| compound | symmetry | system | method | average volume per atom [Å3/atom] |
|---|---|---|---|---|
| C₂TaTi | C2/m | +2.25% uniaxial strain along [001] | PBEsol | 10.6 |